Crystal; Symmetry; System; Functional; Remark; Result
reaction Co(tmeda)Cl* + Al(C2H5)3Cl* → Co(tmeda)(C2H5)Cl* + Al(C2H5)2Cl* on Al/Co-terminated CoAl(110); -; tmeda: tetramethylethylenediamine; harmonic transition-state theory on RPBE//rev-vdW-DF2; "the program warned about an electronic state; only an estimate, as no saddle converged"; "lg(k_f/s⁻¹) at 200 °C, site-normalised, unit coverages -9.8; lg(k_f/s⁻¹) at 300 °C, site-normalised, unit coverages -5.9; lg(k_f/s⁻¹) at 400 °C, site-normalised, unit coverages -3.1; log10 of the reverse rate constant in s⁻¹ at 300 °C, per site at unit coverages -5.7"
TiN(111), with a full layer of NH in the places of the next N; -; reaction N-H* + TiCl4 → N-TiCl3* + HCl (first ligand exchange), surface supercell of 0.93 nm²; rev-vdW-DF2//r2SCAN+rVV10; "r2SCAN+rVV10 missed its lab check on barriers; a higher saddle may lie on the way; a lower path may exist"; "energy barrier from a local minimum to a saddle point, largest along the path 1.03 eV; ΔE‡ measured from the infinitely separated reactants 0.14 eV; reverse reaction barrier, largest minimum-to-saddle-point rise 0.94 eV"
h-BN; -; (Mg_B + Va_N) complex, at the measured lattice, charge -1, spin 1/2, about Cs symmetry, nucleus: N with 3 B at 1.44 to 1.45 Å, 3.48 Å from the atom with the most spin, mean of 2 alike; HSE06; -; p-orbital spin population in the atom's PAW sphere 0.006 electrons
3R-MoS₂; #160; Ptᵢ defect, best-case growth conditions for incorporation, μ_Pt = -0.09 eV with the elemental standard state as zero; r2SCAN+rVV10 with HSE06 band edges; "a lower state may be missing; not checked against measurements"; "E_form at the VBM (q = 0) 1.98 eV; formation energy with the Fermi level at midgap 1.98 eV"